## La-P co-doped m-HfO2 (P21/c), 3.12 cat% La and 3.12 cat% P, relaxed lattice parameters and positions (zero stress), one Hf30LaPO64 SQS, no configurational averaging
r²SCAN+rVV10 results
Bader charge of La (average): 2.14 e
Bader charge of Hf (average): 2.72 e
Bader charge of P (average): 3.86 e
Bader charge of O (average): -1.37 e